Co$_{12}$MoNb$_{2}$Ta (space group I4mm, tetragonal), neutral Mo antisite on the Co site (MoCo) (site 3 of 4), 32-atom cell by LDA -> mean density of states in a window of roughly ±0.4 eV centred on E$_{F}$ 1.021 states/eV per atom
GaPtZr (space group P$\bar{6}$2c, hexagonal), substitutional Hf on the Zr site (HfZr), 1 in 12 by SG4 -> mean density of states in a window of roughly ±0.4 eV centred on E$_{F}$ 0.401 states/eV per atom
ordered ZrS$_{1.5}$Se$_{0.5}$ (space group Pmn2$_{1}$, orthorhombic) by HSEsol -> computed energy gap 1.46 eV
(010)-oriented BaCd$_{2}$Cs$_{2}$O$_{4}$ surface (space group C2/m, monoclinic), 5.9 Å film by SCAN+rVV10 (remark: doubtful: it includes the strain energy of another functional's geometry) -> γ$_{surf}$ 0.57 J m⁻²
ordered GaSe$_{0.75}$S$_{0.25}$ (space group C2/m, monoclinic), 2D sheet, 1 layer by r2SCAN+rVV10 (remark: doubtful) -> CBM depth below vacuum 3.58 eV
(110)-oriented Pd$_{4}$Pt$_{4}$Zn surface (space group I4/mmm, tetragonal), 5.8 Å film by r2SCAN -> mean density of states in a window of roughly ±0.2 eV centred on E$_{F}$ 1.248 states/eV per atom
(110)-oriented AgLa$_{5}$Zn$_{4}$ surface (space group P4/mmm, tetragonal), 7.9 Å film by PBEsol (remark: doubtful: the cells may differ in a second way, such as a distortion that only some of them made, so their differences needn't come from the stated change) -> mean density of states in a window of roughly ±0.2 eV centred on E$_{F}$ 0.996 states/eV per atom
La6AlBi (space group P4/mmm), Ga substituting for Al, 1 in 4 by r2SCAN -> mean density of states in a window of roughly ±0.4 eV centred on E$_{F}$ 1.179 states/eV per atom
Pt8In2P (space group P4/mmm), neutral P-on-Pt antisite (site 3 of 3), 33-atom cell by mBEEF -> mean density of states in a window of roughly ±0.4 eV centred on E$_{F}$ 0.343 states/eV per atom
YScMn2CSi2 (space group Cm), (010) surface, 5.5 Å film by r2SCAN -> γ$_{surf}$ 1.97 J m⁻²
Se$_{4}$Te$_{3}$ (space group C2/m, monoclinic) by r2SCAN+D3(BJ) -> computed occupied-unoccupied gap 0.072 eV
Mo$_{4}$TaTi (space group Cmmm, orthorhombic), neutral Ti monovacancy (VTi), 36-atom cell, from the pure elements by PBEsol -> energy of formation 4.54 eV